Computed values

At the RPBE level, B2 NiGa [Pm-3m] shows an E_f of -0.34 eV atom⁻¹. As measured, it has a formation enthalpy of -91 kJ/mol, or -0.47 eV/atom (B2).

At the r2SCAN level, Cs2AgPBr6 [P4/mmm] shows an E_f of -1.16 eV atom⁻¹.